compound, space group, system, functional, result
Hg6SSe3Te2, "P3m1, #156", using the Cd6SSe3Te2 cell parameters, r²SCAN, mean nearest-neighbour distance 2.665 Å; average distance from the Hg site to its 4 nearest neighbors 2.704 Å
Li3N (lithium nitride), "P6/mmm, #191", "+3% (10-10) biaxial strain, out-of-plane dimension fixed", PBEsol, mean nearest-neighbour distance 2.027 Å; shortest center-to-vertex distance in the N coordination polyhedron 1.982 Å; maximum first-shell bond length around nitrogen 2.137 Å
alpha-gallium orthophosphate, -, "+2% (0001) biaxial strain, out-of-plane dimension fixed", PBE, mean nearest-neighbour distance 1.597 Å; shortest center-to-vertex distance in the Ga coordination polyhedron 1.843 Å; maximum first-shell bond length around gallium 1.849 Å
beta-digallium triselenide, -, "-2.25% (001) biaxial strain, out-of-plane dimension fixed", PBEsol, mean nearest-neighbour distance 2.389 Å; shortest center-to-vertex distance in the Se coordination polyhedron 2.346 Å; maximum first-shell bond length around selenium 2.462 Å
YLaAl2O6, R3, on the lattice of YLuAl2O6, r²SCAN, mean nearest-neighbour distance 1.973 Å; average distance from the La site to its 6 nearest neighbors 2.501 Å
ordered GaTe0.5Se0.5, -, "2D slab, strained +1% along both in-plane axes", PBEsol, mean nearest-neighbour distance 2.510 Å; height difference Δz between the highest and lowest atoms 4.855 Å; shortest center-to-vertex distance in the Se coordination polyhedron 2.526 Å; maximum first-shell bond length around selenium 2.526 Å
Sn2CdSeTe2, "P3m1, #156", using the Sn2GeSeTe2 cell parameters, PBE, mean nearest-neighbour distance 2.998 Å; average distance from the Cd site to its 6 nearest neighbors 3.021 Å
beta-tridymite SiO2, P63/mmc, +0.75% shear strain between [0001] and [1-100], PBE, mean nearest-neighbour distance 1.616 Å; shortest center-to-vertex distance in the Si coordination polyhedron 1.615 Å; maximum first-shell bond length around silicon 1.617 Å
BaCaTi2O6, "P4/mmm, #123", "+3% (001) biaxial strain, out-of-plane dimension fixed", PBEsol, mean nearest-neighbour distance 2.136 Å; shortest center-to-vertex distance in the Ba coordination polyhedron 2.853 Å; maximum first-shell bond length around barium 2.884 Å
Mg2NCl (magnesium nitride chloride), "R-3m, #166", "+1.5% shear, axes [11-20] and [1-100]", PBEsol, mean nearest-neighbour distance 2.281 Å; shortest center-to-vertex distance in the Mg coordination polyhedron 2.134 Å; maximum first-shell bond length around magnesium 2.158 Å
BiScO3, R3c, on the lattice of BiFeO3, PBE, mean nearest-neighbour distance 2.092 Å; average distance from the Sc site to its 6 nearest neighbors 2.079 Å
HgMgSeTe, "R3m, #160", "+2.25% shear, axes [11-20] and [0001]", PBEsol, mean nearest-neighbour distance 2.675 Å; shortest center-to-vertex distance in the Hg coordination polyhedron 2.675 Å; maximum first-shell bond length around mercury 2.778 Å